Computed values

| Formula | Symmetry | Case | experiment | Method | Remark | Result |
|---|---|---|---|---|---|---|
| Ni5As2 | Ibam | - | - | HSE06 | - | calculated electronic band gap 0.00 eV |
| SrRhCoSi2 | I-4m2, #119 | (100) surface plane, film thickness 6.0 Å | - | HSE06 | - | work function 3.56 eV |
| InSiTe3 | P-31m, #162 | Mo substituting for In (MoIn), sublattice concentration 1/6 | - | rev-vdW-DF2 | doubtful: the moment doesn't fit the electron count, so bands are partly filled on this k-mesh | calculated E_gap (HOMO-LUMO) 0.000 eV |
| Ti3AuAl2 | Cmmm, #65 | (010) surface plane, film thickness 5.9 Å | - | MS-PBEl | doubtful: it includes the strain energy of another functional's geometry | surface energy γ 1.87 J/m2 |
| Ti2Co2Al | P4/mbm, #127 | - | - | EAM (force field) | doubtful: it relaxed to a cell whose proportions differ from the given one's by over 8% | lowest optical phonon frequency at Γ (imaginary shown as negative) -50.39 cm-1 |
| MnAl3 | I4/mmm, #139 | - | - | PBEsol+DMFT | - | maximum long-time d-shell magnetic moment in the paramagnetic phase 1.685 μB; maximum instantaneous local moment of a d shell 2.390 μB |
| La3SnSb2 | Immm, #71 | - | - | HSE06 | - | calculated electronic band gap 0.00 eV |
| Hf2TiN | Immm, #71 | - | - | HSE06 | - | DOS within ~0.2 eV of E_F 0.342 states/eV per atom; mean magnitude of the group velocity on the Fermi surface 4.954 10⁵ m/s |
| Ta3Ni | Pm-3n, #223 | Au substituting for Ni (AuNi), sublattice concentration 1/8 | - | PET-OMat-S (machine-learned potential) | - | substitution energy E_sub 0.11 eV |
| iron distannide | I4/mcm, #140 | - | ordered moment 1.64 μB (C16 (CuAl2 type), for Fe, 5 K) | PBEsol | not the ground state | DOS within ~0.4 eV of E_F 0.622 states/eV per atom; spin polarization ratio near the Fermi energy -32.72 %; largest single-site spin moment (m_max) 1.599 μB |
| Cu3Nb2O8 | P-1 | Ba substituting for Nb, 1 in 4 | - | PBEsol | not the ground state; doubtful: two programs disagree under PBEsol | DOS within ~0.4 eV of E_F 0.328 states/eV per atom; total spin moment per cell 1.021 μB |
| YRh2Bi2 | Pmmn | - | - | r²SCAN+SOC | - | DOS within ~0.4 eV of E_F 0.559 states/eV per atom |
| La2Al2SiGeO10 | C2 | - | - | r²SCAN | doubtful | direction-averaged hole mass m_h (harmonic mean) 3.299 m_0 |
| VW2Ge3Si3 | I4mm, #107 | (110) surface plane, film thickness 9.1 Å | - | r²SCAN+SOC | doubtful: it includes the strain energy of another functional's geometry | surface energy γ 2.04 J/m2 |
| TaWV2S8 | P-6m2, #187 | neutral H interstitial (H_i), 36-atom supercell, referenced to the pure elements | - | r²SCAN+D3(BJ) | doubtful | E_form 0.12 eV |
| Ag3CuAl2 | P4mm, #99 | - | - | PET-OMAD-S (machine-learned potential) | without LO-TO splitting | ω_max(Γ) 259 cm-1 |
| ScFe5 | P6/mmm, #191 | - | - | TASK | - | DOS within ~0.4 eV of E_F 0.695 states/eV per atom; spin polarization ratio near the Fermi energy -59.69 %; largest single-site spin moment (m_max) 2.517 μB |
| TiRuRhZn | F-43m, #216 | - | - | LDA | - | DOS within ~0.2 eV of E_F 0.817 states/eV per atom; mean magnitude of the group velocity on the Fermi surface 3.391 10⁵ m/s |
| MnRhCoGa | F-43m | (110) surface, 6.2 Å film | - | r²SCAN | doubtful | work function 4.56 eV |
| orthorhombic LaInO3 | Pnma | Ca substituting for La, 1 in 8 | - | HSE06 | - | calculated widest band gap in the vicinity of the Fermi level 4.134 eV; calculated E_gap (HOMO-LUMO) 0.000 eV |
| BeZnS2 | Cm | (010) surface, 5.4 Å film | - | HISS | - | calculated min. direct gap 3.987 eV |
| BaIr | R-3m, #166 | - | - | LDA | - | magnetic moment per atom 0.00 Bohr magnetons per atom |
| ordered Ga0.8Al0.2P0.6As0.4 | R3m, #160 | - | - | MACE-MPA-0 (machine-learned potential) | - | formation energy per atom -0.43 eV/atom |
| CrB-type zirconium monosilicide | - | - | ZrSi (B27, Pnma): band gap 0 eV (metallic, no gap) | PBEsol | - | calculated electronic band gap 0.00 eV |
| L1₁-ordered PtCu | - | Ag substituting for Pt (AgPt), sublattice concentration 1/16 | - | HSE06 | - | substitution energy E_sub 0.85 eV |
| B2 W0.5Mo0.5 | Pm-3m, #221 | - | - | TM | - | DOS within ~0.4 eV of E_F 0.541 states/eV per atom |
| cadmium iodide | - | two-dimensional crystal | - | SCAN+rVV10 | - | calculated widest band gap in the vicinity of the Fermi level 2.846 eV; calculated E_gap (HOMO-LUMO) 2.846 eV |
| Ba5Al5Sn | P-6m2, #187 | Cd substituting for Sn (CdSn), sublattice concentration 1/4 | - | WC | - | DOS within ~0.4 eV of E_F 0.518 states/eV per atom |
| V2IrC | P63/mmc | - | - | PET-OMat-S (machine-learned potential) | - | atomic volume 11.6 Å³/atom |
| LaTiNi2Ge2 | P-3m1 | - | - | PBEsol | - | formation energy per atom -0.79 eV/atom |
| SrCa5O6 | C2/m, #12 | Bi substituting for Ca (BiCa) (site 1 of 3), sublattice concentration 1/15 | - | HSE06 | - | calculated widest band gap in the vicinity of the Fermi level 2.655 eV; calculated E_gap (HOMO-LUMO) 1.487 eV; total spin moment per cell 1 μB; largest single-site spin moment (m_max) 0.199 μB |
| V2WSi6 | C222, #21 | - | - | optB86b-vdW | doubtful: it includes the strain energy of another functional's geometry | formation energy per atom -0.41 eV/atom |